| Compound | Symmetry | Case | Theory | Remark | Formation energy [eV per atom] |
|---|---|---|---|---|---|
| ScAl₂Si | I4̄m2, no. 119 | - | PET-MAD-S 1.6 (machine-learned potential) | - | -0.40 |
| Zn4In4Ga3Ge | P1 | - | DFT (r2SCAN) | - | 0.08 |
| ScSbSe₃ | P2₁/m, no. 11 | freestanding sheet, number of layers: 1 | BEEF-vdW | - | -0.94 |
| MnSi2 | I4/mmm | - | DFT-PBEsol | - | -0.44 |
| Cs₂BiF₆ | P3̄m1, no. 164 | - | hybrid DFT (HSE06) | doubtful: it includes the strain energy of another functional's geometry | -2.45 |
| Ba₂SrS₃ | Immm, no. 71 | - | DFT (LDA) | doubtful: it includes the strain energy of another functional's geometry | -2.22 |
| ordered AlP₀.₈As₀.₂ | Cm, no. 8 | - | TM | doubtful: it includes the strain energy of another functional's geometry | -0.50 |
| NbS2F2 | P-1 | sheet, 1 layer | DFT (LDA) | doubtful: it includes the strain energy of another functional's geometry | -1.99 |
| RbBe₂F₅ | C2, no. 5 | - | SevenNet-l3i5 (machine-learned potential) | - | -3.25 |
| Nb2VCr21 | C2/m | - | DFT (r2SCAN) | doubtful: the reference from which the result counts may be unsound | 0.27 |
| W₄Ni₉ | R3̄m, no. 166 | - | r²SCAN+rVV10 | doubtful: it includes the strain energy of another functional's geometry | 0.01 |
| CsRbGeCl3Br | Amm2 | - | DFT-PBEsol | - | -1.52 |